At the DFT-HSE06 level, the (010) surface of La6NO5 (C2/m) (5.4 Å film) shows a work function Φ of 2.60 eV.